formula	case	theory	remark	result
bare copper (111) substrate	band of the skeletal bend at C bonded to Mo and O (mixed with the skeletal bend at Mo bonded to five C and four Cu; the 3rd highest in wavenumber of 3 such; 3 modes per cell) at the reacting site after the step Mo(CO)6 → Mo(CO)5* + CO*, in-plane cell area of 0.9 nm²	rev-vdW-DF2	such values missed their lab check in r2SCAN+rVV10; the product may have lower forms	mean harmonic wavenumber weighted by IR intensity 349 cm-1
wurtzite AlN with Be on 16.7% of the cation sites and Ge on 16.7% of the cation sites	stress-free, one quasi-random Al32Be8Ge8N48 cell, lowest unconstrained path found for polarization reversal in 48 formula units	DFT-LDA	not checked against measurements	barrier height for polarization switching 91.3 meV per formula unit
hydroxylated α-cristobalite SiO2(101) (single silanols, 4.9 OH/nm²)	band of the C-C stretch of CH bonded to two C and Mg (the lower in wavenumber of 2 such; one mode per cell) at the reacting site after the step O-SiMe3* + MgCp2 → O-Mg(C5H5)* + Si(C5H5)Me3 (earlier: SiMe3(NMe2) binds at O-H and loses NMe2 as HNMe2), in-plane cell area of 1.6 nm²	rev-vdW-DF2	such values missed their lab check in r2SCAN+rVV10; the product may have lower forms	ν̃_harm 1113 cm-1
gaseous WOF4(OMe2)	name: (dimethyl ether)tetrafluorooxotungsten	G0W0@ωB97X-D3(BJ)//ωB97X-D3(BJ)	not checked against measurements	binding energy of occupied level 13, counted from the highest, with levels of like energy grouped 17.2 eV; binding energy of occupied level 14, counted from the highest, with levels of like energy grouped 17.5 eV; binding energy of occupied level 15, counted from the highest, with levels of like energy grouped 17.7 eV; binding energy of occupied level 16, counted from the highest, with levels of like energy grouped 17.8 eV; binding energy of occupied level 17, counted from the highest, with levels of like energy grouped 17.9 eV; binding energy of occupied level 18, counted from the highest, with levels of like energy grouped 18.3 eV
glassy InGaZnO4	In atom (bonded to 5 O; 3.81 Å from the defect) at an O vacancy with one H 2.6 Å away (charge -1; as H on metal; the missing O was bonded to 1 In, 1 Ga and 1 Zn; the metals nearest to the vacant site are In at 1.5 Å, Ga at 1.6 Å, Ga at 2.6 Å, Ga at 3.5 Å and Ga at 3.6 Å)	r²SCAN	not checked against measurements; a learned potential made the glass; the structure isn't a minimum in HSE06; metals trap two of the electrons, and in HSE06 such forms are almost never as stable as charge +1; without the cell's charged background, about 0.2 eV higher per unit of positive charge; with the core hole its sign may differ	initial-state In 1s core-level binding energy shift relative to the In average in the defect-free film 0.10 eV; initial-state indium 1s core-electron binding energy minus that of the same atom without the defect 0.01 eV
gas-phase abstraction Pt(MeCp)(CH3)3 + CF3 → Pt(MeCp)(CH2)(CH3)2 + CHF3	-	r²SCAN-D4//ωB97X-D3(BJ)	the same calculation in ωB97M-V missed its lab check on transition metals' reaction enthalpies	enthalpy of reaction at 298 K -25.8 kJ mol⁻¹
SrTiO3 with an amorphous structure	reaction Sr-O + H2 → Sr-H + H-O of one molecule with one Sr-O bond, for cleavage of one typical Sr–O bond of length 2.36 Å, Sr center bound to 8 O, departing O bound to 1 Ti and 3 Sr, angles at O of 102°, 110° and 118° to the bond	PBE0-D3(BJ) on r²SCAN+rVV10 geometries	not checked against measurements; a learned potential made the glass; the search is unsure in glasses with a metal	ΔE(free molecule + empty glass → pre-reaction complex) 0.03 eV
vacuum-separated ZrO2 (100) slab containing 8 cation planes and constructed from the tetragonal structure (space group P42/nmc)	H2O adsorbed on both surfaces at 5 per 37 Å² each, indexed to lattice parameters 3.6, 3.6 and 5.2 Å	PBEsol on r²SCAN+rVV10 geometries	not checked against measurements; it may have no barrier to the lower form; only metastable	relative energy (references: bulk monoclinic P21/c and free H2O, 0 K) -179.1 meV per cation